| crystal | space group | system | method | result |
|---|---|---|---|---|
| Hg2Zn3Te5 | R3m | - | HSEsol | calculated minimum direct band gap 0.846 eV |
| Ir3Se2Te4 (110) surface | C2/m, #12 | 7.7 Å thin film | DFT (PBEsol) | DOS within ~0.2 eV of EF 0.560 states/eV per atom |